Relaxed structures from a DFT study of atomic Ru adsorbed on Ru(0001) precovered with 3.9 CO per nm²

They can include metastable forms and reference structures, such as a clean host or a free molecule. Learned potentials proposed many of the starting structures, and made any amorphous part.

A slab (C4O4Ru65), relaxed in rev-vdW-DF2 with the first 32 atoms held:
73
Lattice="10.8425 0 0 -5.4212 9.3898 0 0 0 22.5" pbc="T T F"
Ru 0 1.565 6
Ru 2.711 1.565 6
Ru 5.421 1.565 6
Ru 8.132 1.565 6
Ru -1.355 3.912 6
Ru 1.355 3.912 6
Ru 4.066 3.912 6
Ru 6.777 3.912 6
Ru -2.711 6.26 6
Ru 0 6.26 6
Ru 2.711 6.26 6
Ru 5.421 6.26 6
Ru -4.066 8.607 6
Ru -1.355 8.607 6
Ru 1.355 8.607 6
Ru 4.066 8.607 6
Ru 1.355 0.783 8.138
Ru 4.066 0.783 8.138
Ru 6.777 0.783 8.138
Ru 9.487 0.783 8.138
Ru 0 3.13 8.138
Ru 2.711 3.13 8.138
Ru 5.421 3.13 8.138
Ru 8.132 3.13 8.138
Ru -1.355 5.477 8.138
Ru 1.355 5.477 8.138
Ru 4.066 5.477 8.138
Ru 6.777 5.477 8.138
Ru -2.711 7.825 8.138
Ru 0 7.825 8.138
Ru 2.711 7.825 8.138
Ru 5.421 7.825 8.138
Ru 8.16 1.574 10.241
Ru 5.442 6.265 10.248
Ru -1.34 8.611 10.247
Ru 0.009 1.559 10.263
Ru 2.713 1.557 10.278
Ru 5.437 1.553 10.284
Ru -1.352 3.917 10.261
Ru 1.372 3.917 10.256
Ru 4.062 3.905 10.265
Ru 6.77 3.914 10.263
Ru 2.707 6.249 10.266
Ru -2.708 6.251 10.265
Ru 0.002 6.253 10.278
Ru -4.066 8.606 10.267
Ru 1.358 8.616 10.281
Ru 4.069 8.587 10.261
Ru 1.353 0.782 12.327
Ru 4.063 0.801 12.327
Ru 2.727 3.095 12.323
Ru 5.401 3.131 12.322
Ru 6.8 5.437 12.328
Ru -1.358 5.478 12.33
Ru 1.345 5.503 12.325
Ru 0.015 7.805 12.326
Ru 2.704 7.799 12.323
Ru 5.403 7.861 12.327
Ru 9.587 0.702 12.363
Ru 6.729 0.751 12.435
Ru 8.119 3.255 12.367
Ru -2.703 7.826 12.447
Ru 0.03 3.15 12.512
Ru 4.081 5.485 12.452
Ru 8.415 1.721 14.171
C 4.067 5.479 14.341
C -2.75 7.813 14.338
C 6.678 0.719 14.442
C 0.174 3.232 14.389
O 6.121 0.4 15.44
O 0.304 3.307 15.543
O 4.056 5.474 15.499
O -2.787 7.8 15.495

A slab (C4O4Ru65), relaxed in rev-vdW-DF2 with the first 32 atoms held:
73
Lattice="10.8425 0 0 -5.4212 9.3898 0 0 0 22.5" pbc="T T F"
Ru 0 1.565 6
Ru 2.711 1.565 6
Ru 5.421 1.565 6
Ru 8.132 1.565 6
Ru -1.355 3.912 6
Ru 1.355 3.912 6
Ru 4.066 3.912 6
Ru 6.777 3.912 6
Ru -2.711 6.26 6
Ru 0 6.26 6
Ru 2.711 6.26 6
Ru 5.421 6.26 6
Ru -4.066 8.607 6
Ru -1.355 8.607 6
Ru 1.355 8.607 6
Ru 4.066 8.607 6
Ru 1.355 0.783 8.138
Ru 4.066 0.783 8.138
Ru 6.777 0.783 8.138
Ru 9.487 0.783 8.138
Ru 0 3.13 8.138
Ru 2.711 3.13 8.138
Ru 5.421 3.13 8.138
Ru 8.132 3.13 8.138
Ru -1.355 5.477 8.138
Ru 1.355 5.477 8.138
Ru 4.066 5.477 8.138
Ru 6.777 5.477 8.138
Ru -2.711 7.825 8.138
Ru 0 7.825 8.138
Ru 2.711 7.825 8.138
Ru 5.421 7.825 8.138
Ru 5.427 1.571 10.245
Ru -1.351 3.901 10.248
Ru -2.722 6.263 10.249
Ru -1.352 8.592 10.25
Ru 4.06 8.61 10.247
Ru 0.012 1.564 10.267
Ru 2.709 1.561 10.251
Ru 8.131 1.559 10.309
Ru 1.353 3.92 10.26
Ru 4.073 3.904 10.267
Ru 6.783 3.91 10.271
Ru 2.721 6.243 10.273
Ru 5.423 6.25 10.265
Ru 0.013 6.26 10.263
Ru -4.053 8.614 10.256
Ru 1.357 8.606 10.265
Ru 1.317 0.787 12.326
Ru -0.002 3.125 12.329
Ru 5.429 3.143 12.334
Ru 6.773 5.447 12.323
Ru 1.358 5.508 12.322
Ru 4.077 5.475 12.323
Ru -2.71 7.818 12.311
Ru 0.028 7.833 12.32
Ru 2.698 7.802 12.331
Ru 4.066 0.75 12.445
Ru 6.662 0.706 12.392
Ru 9.598 0.727 12.389
Ru 2.685 3.15 12.445
Ru 8.125 3.27 12.393
Ru -1.36 5.485 12.464
Ru 5.422 7.83 12.456
Ru 8.122 1.568 14.044
C 3.981 0.55 14.322
C 2.546 3.395 14.314
C -1.29 5.617 14.344
C 5.532 7.722 14.338
O 3.938 0.433 15.475
O 2.471 3.533 15.463
O -1.254 5.684 15.501
O 5.591 7.672 15.495

A slab (C4O4Ru65), relaxed in rev-vdW-DF2 with the first 32 atoms held:
73
Lattice="10.8425 0 0 -5.4212 9.3898 0 0 0 22.5" pbc="T T F"
Ru 0 1.565 6
Ru 2.711 1.565 6
Ru 5.421 1.565 6
Ru 8.132 1.565 6
Ru -1.355 3.912 6
Ru 1.355 3.912 6
Ru 4.066 3.912 6
Ru 6.777 3.912 6
Ru -2.711 6.26 6
Ru 0 6.26 6
Ru 2.711 6.26 6
Ru 5.421 6.26 6
Ru -4.066 8.607 6
Ru -1.355 8.607 6
Ru 1.355 8.607 6
Ru 4.066 8.607 6
Ru 1.355 0.783 8.138
Ru 4.066 0.783 8.138
Ru 6.777 0.783 8.138
Ru 9.487 0.783 8.138
Ru 0 3.13 8.138
Ru 2.711 3.13 8.138
Ru 5.421 3.13 8.138
Ru 8.132 3.13 8.138
Ru -1.355 5.477 8.138
Ru 1.355 5.477 8.138
Ru 4.066 5.477 8.138
Ru 6.777 5.477 8.138
Ru -2.711 7.825 8.138
Ru 0 7.825 8.138
Ru 2.711 7.825 8.138
Ru 5.421 7.825 8.138
Ru 8.15 1.569 10.247
Ru 1.371 3.917 10.243
Ru 5.44 6.262 10.246
Ru -1.341 8.613 10.245
Ru -0.002 1.558 10.263
Ru 2.719 1.561 10.291
Ru 5.416 1.565 10.258
Ru -1.359 3.914 10.268
Ru 4.067 3.902 10.254
Ru 6.78 3.907 10.28
Ru -2.705 6.243 10.267
Ru 0.001 6.253 10.272
Ru 2.708 6.257 10.262
Ru -4.066 8.602 10.261
Ru 1.357 8.599 10.261
Ru 4.063 8.602 10.274
Ru 9.516 0.754 12.326
Ru 5.437 3.14 12.322
Ru 8.119 3.151 12.324
Ru 6.79 5.45 12.324
Ru -1.347 5.48 12.32
Ru 1.368 5.483 12.329
Ru 0.009 7.827 12.326
Ru 2.714 7.821 12.314
Ru 5.417 7.859 12.323
Ru 1.229 0.704 12.386
Ru 4.191 0.71 12.398
Ru 2.715 3.28 12.397
Ru 6.784 0.785 12.46
Ru -0.021 3.147 12.459
Ru 4.074 5.485 12.465
Ru -2.709 7.785 12.46
Ru 2.75 1.589 14.03
C 6.917 0.747 14.344
C -0.21 3.213 14.336
C 4.132 5.605 14.348
C -2.73 7.603 14.338
O 6.978 0.719 15.5
O -0.324 3.245 15.491
O 4.155 5.663 15.505
O -2.75 7.492 15.493

A slab (C4O4Ru65), relaxed in rev-vdW-DF2 with the first 32 atoms held:
73
Lattice="10.8425 0 0 -5.4212 9.3898 0 0 0 22.5" pbc="T T F"
Ru 0 1.565 6
Ru 2.711 1.565 6
Ru 5.421 1.565 6
Ru 8.132 1.565 6
Ru -1.355 3.912 6
Ru 1.355 3.912 6
Ru 4.066 3.912 6
Ru 6.777 3.912 6
Ru -2.711 6.26 6
Ru 0 6.26 6
Ru 2.711 6.26 6
Ru 5.421 6.26 6
Ru -4.066 8.607 6
Ru -1.355 8.607 6
Ru 1.355 8.607 6
Ru 4.066 8.607 6
Ru 1.355 0.783 8.138
Ru 4.066 0.783 8.138
Ru 6.777 0.783 8.138
Ru 9.487 0.783 8.138
Ru 0 3.13 8.138
Ru 2.711 3.13 8.138
Ru 5.421 3.13 8.138
Ru 8.132 3.13 8.138
Ru -1.355 5.477 8.138
Ru 1.355 5.477 8.138
Ru 4.066 5.477 8.138
Ru 6.777 5.477 8.138
Ru -2.711 7.825 8.138
Ru 0 7.825 8.138
Ru 2.711 7.825 8.138
Ru 5.421 7.825 8.138
Ru 8.122 1.572 10.241
Ru 4.067 3.919 10.242
Ru 0.016 1.561 10.259
Ru 2.717 1.552 10.25
Ru 5.415 1.558 10.261
Ru -1.349 3.905 10.272
Ru 1.351 3.917 10.253
Ru 6.788 3.921 10.269
Ru -2.709 6.258 10.258
Ru 0.003 6.262 10.284
Ru 2.713 6.257 10.27
Ru 5.43 6.255 10.275
Ru -4.08 8.621 10.259
Ru -1.351 8.611 10.262
Ru 1.369 8.612 10.267
Ru 4.078 8.604 10.265
Ru 1.353 0.791 12.319
Ru 4.091 0.771 12.327
Ru 6.754 0.756 12.322
Ru -0.013 3.13 12.321
Ru 8.157 3.165 12.324
Ru 4.051 5.503 12.333
Ru 6.799 5.475 12.333
Ru 2.719 7.817 12.331
Ru 5.4 7.798 12.32
Ru 5.449 3.135 12.433
Ru -1.473 5.402 12.398
Ru 1.47 5.427 12.389
Ru 0.013 7.979 12.394
Ru 9.479 0.791 12.451
Ru 2.685 3.13 12.453
Ru -2.75 7.855 12.467
Ru 0.013 6.254 14.043
C 9.489 0.804 14.339
C 2.537 3.03 14.334
C 5.722 3.13 14.304
C -2.938 7.991 14.34
O 9.499 0.815 15.498
O 2.443 2.979 15.487
O 5.876 3.121 15.453
O -3.044 8.072 15.493

A slab (C4O4Ru65), relaxed in rev-vdW-DF2 with the first 32 atoms held:
73
Lattice="10.8425 0 0 -5.4212 9.3898 0 0 0 22.5" pbc="T T F"
Ru 0 1.565 6
Ru 2.711 1.565 6
Ru 5.421 1.565 6
Ru 8.132 1.565 6
Ru -1.355 3.912 6
Ru 1.355 3.912 6
Ru 4.066 3.912 6
Ru 6.777 3.912 6
Ru -2.711 6.26 6
Ru 0 6.26 6
Ru 2.711 6.26 6
Ru 5.421 6.26 6
Ru -4.066 8.607 6
Ru -1.355 8.607 6
Ru 1.355 8.607 6
Ru 4.066 8.607 6
Ru 1.355 0.783 8.138
Ru 4.066 0.783 8.138
Ru 6.777 0.783 8.138
Ru 9.487 0.783 8.138
Ru 0 3.13 8.138
Ru 2.711 3.13 8.138
Ru 5.421 3.13 8.138
Ru 8.132 3.13 8.138
Ru -1.355 5.477 8.138
Ru 1.355 5.477 8.138
Ru 4.066 5.477 8.138
Ru 6.777 5.477 8.138
Ru -2.711 7.825 8.138
Ru 0 7.825 8.138
Ru 2.711 7.825 8.138
Ru 5.421 7.825 8.138
Ru -0.004 1.559 10.248
Ru 0.004 6.243 10.248
Ru -1.361 8.611 10.245
Ru 1.364 8.607 10.24
Ru 2.716 1.567 10.255
Ru 5.421 1.557 10.268
Ru 8.144 1.565 10.305
Ru -1.358 3.916 10.252
Ru 1.376 3.912 10.26
Ru 4.078 3.917 10.282
Ru 6.783 3.899 10.251
Ru -2.695 6.259 10.255
Ru 2.705 6.251 10.285
Ru 5.416 6.259 10.259
Ru -4.061 8.593 10.252
Ru 4.072 8.607 10.279
Ru 4.09 0.792 12.32
Ru 2.742 3.138 12.324
Ru 5.407 3.115 12.33
Ru -1.379 5.47 12.317
Ru 1.377 5.476 12.322
Ru 4.043 5.482 12.328
Ru -2.7 7.812 12.307
Ru 2.72 7.809 12.329
Ru 5.389 7.836 12.325
Ru 1.362 0.75 12.447
Ru 6.644 0.707 12.395
Ru 9.591 0.703 12.402
Ru 8.129 3.265 12.396
Ru 0.025 3.17 12.451
Ru 6.776 5.478 12.457
Ru -0.007 7.815 12.466
Ru 8.101 1.554 14.041
C 1.576 0.537 14.314
C 0.095 3.411 14.323
C 6.687 5.635 14.337
C -0.088 7.692 14.347
O 1.684 0.416 15.461
O 0.142 3.55 15.474
O 6.644 5.717 15.492
O -0.134 7.63 15.504
